First-principles data

Crystal, Symmetry, Case, Method, Volume [Å³ per atom]
CsRbNa2SeS, C2, -, HSE06 hybrid DFT, 31.0
Sc6In2N, Fm-3m, +1.5% biaxial strain in the (111) plane, PET-OMat-S (machine-learned potential), 21.0
Ta2WB6, R-3m, +1% uniaxial strain along [11-20], DFT (PBEsol), 9.0
LiNbO3-type ZnSnO3, R3c, -, HSE06 hybrid DFT, 11.3
LaPd4Si, Cmmm, -, MACE-MPA-0 (machine-learned potential), 18.1
Mg6Te5Se, C2/m, -3.6% uniaxial strain along [010], SevenNet-l3i5 (machine-learned potential), 25.3
CaSeO3, P21/c, +1.5% biaxial strain in the (010) plane, DFT (PBEsol), 14.4
CsMg4Bi3, P4/mmm, -, DFT (PBEsol), 32.8